{"formula": "4H-SiC", "sg": "P6_3mc", "case": "missing Si atom complexed with S replacing C, lowest-energy configuration for each charge state", "xc": "HSE06 hybrid DFT", "remark": "the spin is unsure; not checked against measurements", "relaxation volume in charge state 0 [Å³]": 7.5, "slope of the defect formation energy versus biaxial strain in the (001) plane (tensile positive) for charge state 0 [meV/%]": -215, "strain coefficient of the formation energy for uniaxial stress along [100], tension positive, charge state q = 0 [meV/%]": -85}
{"formula": "Ti5Si3", "sg": "P6_3/mcm", "case": "S at an interstitial site, S at its preferred site, with 6 Ti in its coordination shell", "xc": "r2SCAN meta-GGA", "remark": "rough, from a coarse k-mesh", "Ω_rel [Å³]": 9.4}
{"formula": "monoclinic ZrO2", "sg": "P21/c", "case": "C on O's site next to Y on Zr's site, in its lowest form at each charge", "xc": "r2SCAN meta-GGA", "remark": "not checked against measurements", "relaxation volume in charge state 0 [Å³]": 10.2}
{"formula": "wurtzite GaN", "case": "Cd replacing Ga complexed with As replacing N, lowest-energy configuration for each charge state", "xc": "HSE06 hybrid DFT", "remark": "not checked against measurements", "relaxation volume of the defect with charge +1, electron chemical potential at the VBM [Å³]": 23.4, "relaxation volume of the defect with charge +1, electron chemical potential at the CBM [Å³]": 29.5, "sensitivity of the defect formation energy to biaxial tensile strain in the (001) plane, charge state +1, electron chemical potential at the VBM [meV/%]": -662, "slope of defect formation energy vs. tensile strain, uniaxial stress along [100], charge +1, Fermi level at the valence band edge [meV/%]": -225}
{"formula": "cubic Y2O3", "case": "Zr replacing Y complexed with Al replacing Y, lowest-energy configuration for each charge state", "xc": "r2SCAN meta-GGA", "remark": "not checked against measurements", "relaxation volume in charge state 0 [Å³]": -13.8}
{"formula": "MgO", "sg": "Fm-3m", "case": "B on Mg's site next to Li on Mg's site, in its lowest form at each charge", "xc": "HSE06 hybrid DFT", "remark": "not checked against measurements", "relaxation volume of the defect with charge -1, electron chemical potential at the VBM [Å³]": 1.3, "relaxation volume of the defect with charge -1, electron chemical potential at the CBM [Å³]": -9.0}
{"formula": "HfO2", "sg": "Pca21", "case": "C on O's site next to Ta on Hf's site, in its lowest form at each charge", "xc": "DD-r2SCAN", "remark": "not checked against measurements", "relaxation volume of the defect with charge -1, electron chemical potential at the VBM [Å³]": 3.3, "relaxation volume of the defect with charge -1, electron chemical potential at the CBM [Å³]": 1.5, "sensitivity of the defect formation energy to biaxial tensile strain in the (001) plane, charge state -1, electron chemical potential at the VBM [meV/%]": -42, "slope of defect formation energy vs. tensile strain, uniaxial stress along [100], charge -1, Fermi level at the valence band edge [meV/%]": -1}
{"formula": "α-Al2O3", "case": "vanadium replacing Al, lowest-energy configuration for each charge state", "xc": "DD-r2SCAN", "remark": "not checked against measurements", "relaxation volume in charge state 0 [Å³]": 4.5}
{"formula": "Ni", "sg": "Fm-3m", "case": "bound vacancy–iodine pair, ferromagnetic state, I–Ni coordination number 12", "xc": "RPBE", "remark": "rough, from a coarse k-mesh", "Ω_rel [Å³]": 10.7}
{"formula": "zinc-blende ZnSe", "sg": "F-43m", "case": "Pb on Zn's site, in its lowest form at each charge", "xc": "HSE06 hybrid DFT", "remark": "not checked against measurements", "relaxation volume of the defect with charge +2, electron chemical potential at the VBM [Å³]": 24.8, "relaxation volume of the defect with charge +2, electron chemical potential at the CBM [Å³]": 47.9, "sensitivity of the defect formation energy to biaxial tensile strain in the (001) plane, charge state +2, electron chemical potential at the VBM [meV/%]": -82, "slope of defect formation energy vs. tensile strain, uniaxial stress along [110], charge +2, Fermi level at the valence band edge [meV/%]": -41}
{"formula": "β-Ga2O3", "case": "Zn replacing Ga complexed with Ge replacing Ga, lowest-energy configuration for each charge state", "xc": "DD-r2SCAN", "remark": "the pair may not be bound; not checked against measurements", "relaxation volume of the defect with charge +2, electron chemical potential at the VBM [Å³]": 4.6, "relaxation volume of the defect with charge +2, electron chemical potential at the CBM [Å³]": 19.0}
{"formula": "Si2N2O", "sg": "Cmc2_1", "case": "Co at an interstitial site, most stable configuration on the diffusion path", "xc": "r2SCAN meta-GGA", "remark": "a rival form or path lies close; not checked against measurements", "relaxation volume of the defect with charge +1, electron chemical potential at the VBM [Å³]": -6.8, "relaxation volume of the defect with charge +1, electron chemical potential at the CBM [Å³]": 3.8}